Computed values

crystal & symmetry & case & method & remark & result \\
\hline
S-substituted beta-Ga2O3 (C2/m, O-site fraction 1.11%, dopant concentration 6.3×10²⁰ cm⁻³) & - & neutral-dopant supercell, site adjacent to 3 Ga atoms (1 on tetrahedral sites), cell held at the pristine r2SCAN lattice, spin-orbit coupling omitted & LAK on r²SCAN geometries & not checked against measurements & doping shift ΔE_v of the lowest-energy component of the split VB edge -0.034 eV; share of the valence-band-edge spectral weight in the lowest split level 71 %; E_v(doped) − E_v(undoped) for the second-lowest sublevel of the split edge 0.372 eV; weight of the second-lowest split VBM level in the spectral function 15 % \\
a-InGaZnO (In:Ga:Zn = 3:1:2) & - & O atom (of a hydroxyl; neighbours Ga at 1.92 Å (which has 4 O), Zn at 2.21 Å (3 O), In at 2.23 Å (6 O); H at 1.007 Å; 1.01 Å from the defect) at interstitial H (charge -1; as a hydroxyl; nearest metals Ga at 2.3 Å, Zn at 2.6 Å, In at 2.7 Å, Ga at 2.8 Å and In at 2.8 Å) & r²SCAN ΔSCF & a learned potential made the glass; it may ionize in a larger cell; metals trap two of the electrons, and in HSE06 such forms are almost never as stable as charge +1; without the cell's charged background, about 0.2 eV higher per unit of positive charge & O 1s binding energy relative to the average for oxygen in the defect-free film 1.75 eV \\
an O vacancy with added N near the interface of amorphous Al2O3 on amorphous InGaZnO4 & - & 2.5 Å into the amorphous InGaZnO4 from interface 2 & HSE06 hybrid DFT & one site in one model; a nearby site is lower; a lower state of another sort isn't counted; a lower structure may be missing; the defect moves or rebonds away from this site; an unsure charge correction; not checked against measurements & energy change on passivation, atoms exchanged with N2 molecules, Fermi level at midgap of amorphous InGaZnO4 (negative if exothermic) -1.00 eV; passivation energy relative to NH3 less 3/2 H2, E_F at midgap of amorphous InGaZnO4 (negative if exothermic) 0.11 eV \\
gas-phase dissociation SeMe(NEt2) → Se(NEt2) + CH3 & - & - & r²SCAN-D4//ωB97X-D3(BJ) & not checked against measurements & 0 K bond dissociation energy 1.94 eV \\
Al(Me-amd)(CH3)2 adsorbed on Al/Cu-terminated θ-CuAl2(101) & - & Me-amd: N,N'-dimethylacetamidinate & optB88-vdW//rev-vdW-DF2 & the same calculation in rev-vdW-DF2 missed its lab check & ΔE_ads (negative for stable adsorption) -1.47 eV; formation energy relative to Al(s), CH4(g), NH3(g) and H2(g) 2.82 eV \\
N_O with added H near the a-SiO2/a-InGaZnO4 interface & - & within non-crystalline SiO2, 1.3 Å from interface no. 1 & HISS & one site in one model; shallow levels aren't counted; the passivant doesn't stay bonded at the defect & equilibrium trap charge state with E_F at E_v of a-InGaZnO4 1 e; stable charge state at the CBM of amorphous InGaZnO4 0.00 e \\
gaseous W(CH3)3Br2 & - & - & ωB97M-V//ωB97X-D3(BJ) & - & 2S + 1 of the lowest-energy spin state 2 \\
amorphous In-Ga-Zn oxide (In:Ga:Zn = 1:2:1) & - & Zn atom (bonded to 5 O; 3.85 Å from the defect) at interstitial H (charge +1; as a hydroxyl; nearest metals Ga at 2.4 Å, Ga at 2.5 Å, Zn at 2.9 Å, In at 3.1 Å and Ga at 3.2 Å) & r2SCAN meta-GGA & not checked against measurements; a learned potential made the glass; without the cell's charged background, about 0.2 eV higher per unit of positive charge; with the core hole its sign may differ & Zn 1s BE shift (initial state only) vs. mean Zn BE of the defect-free film -0.19 eV; initial-state ΔBE(Zn 1s) vs. the same atom without the defect -0.04 eV \\
β-Si3N4(0001) with surface densities of 6.0 nm⁻² for NH2 and 6.0 nm⁻² for NH & - & band of the Si-N stretch of NH bonded to Ru and Si (one mode per cell) at the reacting site after the step N-H* + Ru(EtCp)(dmpd) → N-Ru(EtCp)* + Hdmpd (dmpd = 2,4-dimethylpentadienyl), cell covering 1.5 square nanometres & rev-vdW-DF2 & such values missed their lab check in r2SCAN+rVV10; the product may have lower forms & ω_harm 866 cm-1 \\
gallium arsenide & - & Pd-for-Ga substitution, charge 0, spin 3/2, about Td symmetry, nucleus: As with 4 Ga at 2.45 to 2.46 Å, 6.18 Å from the atom with the most spin, mean of 12 alike & PBEsol on HSE06 geometries & the ground state is unsure & arsenic-75 quadrupolar coupling constant C_Q 5.60 MHz; local spin population from Voronoi analysis 0.034 electrons \\
trigonal ditantalum nitride & No. 164 & freestanding 0.58-nm-diameter nanowire oriented along the [2-1-10] direction, wire stoichiometry Ta4N2, 6 atoms in the 1D unit cell, temperature 300 K, axial current flow & RPBE on rescaled r²SCAN geometries & not checked against measurements & ballistic conductance G_b with E_F shifted by -0.2 eV 3.65 G₀; ballistic conductance G_b with E_F shifted by -0.1 eV 3.99 G₀; ballistic conductance G_b with E_F shifted by +0.1 eV 5.49 G₀; ballistic conductance G_b with E_F shifted by +0.2 eV 6.51 G₀ \\
MgZnSe2 & P-4m2 & Nb on Mg's site, an ordered alloy, in the growth that favours it most, with chemical potentials relative to the elements of -0.41 eV for Nb and -1.45 eV for Mg & r²SCAN+rVV10 with HSE06 band edges & not checked against measurements & formation energy in the +2 charge state with the Fermi level at the valence band maximum -0.79 eV; formation energy in the +1 charge state with the Fermi level at the valence band maximum 0.11 eV; formation energy in the 0 charge state with the Fermi level at the valence band maximum 2.66 eV; formation energy in the -1 charge state with the Fermi level at the valence band maximum 5.94 eV; formation energy in the -2 charge state with the Fermi level at the valence band maximum 9.22 eV; defect formation enthalpy with the Fermi energy at midgap 1.58 eV \\
one-layer-thick 2D WSe2 & - & one impact of a neutral 25 eV Xe atom, at normal incidence, lateral offsets 0.51 Å from Se at the top and 1.48 Å from W 1.7 Å down from the top, surface at 0 K, at F_max on the projectile & PBEsol on r²SCAN geometries & not checked against measurements; one trajectory, not a mean & potential energy change ΔE_pot from the resting slab and far-off projectile 10.30 eV \\
the reaction POF3* → PF2O* + F* on Rh(100) & - & - & r²SCAN+rVV10//rev-vdW-DF2 & the same calculation in rev-vdW-DF2 missed its lab check & forward barrier E_a,fwd, referenced to the adsorbed reactant 0.19 eV; E_TS − E(gas-phase reactant) -0.87 eV \\
HfZrO4 & Pc & N on O's site next to Si on Hf's site, polar orthorhombic phase, Hf and Zr in alternate (001) planes, charge +2, spin 1/2, on the O site with 2 Hf and 2 Zr at a mean 2.19 Å, about C1 symmetry, nucleus: N with 1 O at 1.36 Å, 1 Si at 1.81 Å and 1 Zr at 2.39 Å, part of the defect and with the most spin & DD-PBE0 on HSE06 geometries & the sign means little, as η is near 1 & ¹⁴N NQCC 4.87 MHz \\
bare Ir(111) & - & C atom (bonded to 3 H and C; one of 8 alike) of intact adsorbed Ti(OiPr)4, coverage 0.63 per nm² & PBEsol ΔSCF on r²SCAN+rVV10 geometries & its lab check passed, but had no case like this & E_B(C 1s) (E_F = 0, calibrated to one experimental line) 284.65 eV \\